Calculations on technetium at the silicon position (Tc_Si) in α-quartz silicon(IV) oxide (space group P3221) (most stable configuration of each charge state) with hybrid DFT (HSE06) (remark: the supercell may bias an open shell's anisotropy; not checked against measurements) yield a slope of the formation energy with tensile biaxial strain in the (001) plane (charge -1, Fermi level at the valence band top) of -101 meV/%, a slope of the formation energy with tensile strain under uniaxial stress along [100] (charge -1, Fermi level at the valence band top, minimum over orientations) of -71 meV/% and a slope of the formation energy with tensile strain under uniaxial stress along [100] (charge -1, Fermi level at the valence band top, maximum over orientations) of -9 meV/%.
Calculations on Co substituting Si at the Σ3 (112)[1-10] symmetric tilt GB in Fm3̄m fluorite CoSi2 (interface area per antisite atom A = 1.04 nm²) with DFT-PBEsol (remark: not checked against measurements) yield a segregation energy from a substitutional site in bulk CoSi2 (negative if bound) (most stable site) of -0.87 eV.
With r²SCAN-D4//ωB97X-D3(BJ), we obtain for the gas-phase dissociation ReF4 → ReF3 + F (remark: not checked against measurements) a bond dissociation energy at 0 K of 4.88 eV.
With rev-vdW-DF2 on r²SCAN+rVV10 geometries, we obtain for the reaction Si-CH3 + NH3 → Si-NH2 + CH4 of one molecule with one Si-CH3 bond in hydrogenated amorphous SiC with 42 atomic percent hydrogen (simulated as Si40C44H60) (at one 1.86 Å bond picked for a low product, with the attacked Si bonded to 4 C, and the leaving C to 3 H and 1 Si at angles of 107°, 113° and 114° to the bond) (remark: not checked against measurements; the glass is a bond-switching model) an energy of the molecule beside the bond before it reacts (relative to the free gas and the empty glass) of 0.54 eV.
Calculations on a Zn atom (bonded to 4 O; 2.46 Å from the defect) at interstitial H (charge -1; as a hydroxyl; nearest metals Zn at 2.5 Å, Ga at 2.9 Å, In at 2.9 Å, Ga at 2.9 Å and In at 3.0 Å) in a-In–Ga–Zn–O with cation ratio In:Ga:Zn = 3:1:2 with DFT (r2SCAN) (remark: not checked against measurements; a learned potential made the glass; it may ionize in a larger cell; metals trap two of the electrons, and in HSE06 such forms are almost never as stable as charge +1; without the cell's charged background, about 0.2 eV higher per unit of positive charge; with the core hole its sign may differ) yield an initial-state Zn 1s binding-energy shift (relative to its element's mean in the defect-free film) of 0.62 eV and an initial-state Zn 1s binding-energy shift (relative to the same atom without the defect) of 0.51 eV.
Calculations on 4H-SiC(0001), with one H on each top Si atom, after adsorbing 2.0 H per nm² (lateral cell area of 0.98 nm²) with r²SCAN+rVV10 (remark: a rebuilt layer, which a real surface needn't reach; from a provisional projection; on the hexagonally stacked one of this polytype's two terraces) yield a mean ICOHP of the intact back bonds to C before the modification (surface Si bonded to 1 H of the added atoms) of -7.13 eV and a mean ICOHP of the intact back bonds to C after the modification (surface Si bonded to 1 H of the added atoms) of -7.27 eV.
With HSE06 on r²SCAN+rVV10 geometries, we obtain for N in place of O at the 180° domain wall on (010) in polar orthorhombic (Pca21) HfO2 (with the tetragonal pattern kept and the polar layers in register, charge -1, defect at (0.25, 0.75, 0.25) of the non-polar parent's cell, 3-fold O site, one defect per 53 Å² of wall) (remark: not checked against measurements; uncorrected for its images' field, which can attract the wall) a size of its energy difference between the two domains of 0.002 eV.
Calculations on Ta on Si's site in diamond cubic Si (space group Fd-3m) (charge 0, spin 1/2, about D2d symmetry, nucleus: Si with 4 Si at 2.36 Å, 8.04 Å from the atom with the most spin, mean of 8 alike) with hybrid DFT (HSE06) (remark: the isotropic part lacks core polarization) yield a principal ²⁹Si hyperfine value (smallest in size) of -1.19 MHz, a principal ²⁹Si hyperfine value (middle in size) of -1.23 MHz and a principal ²⁹Si hyperfine value (largest in size) of -1.37 MHz.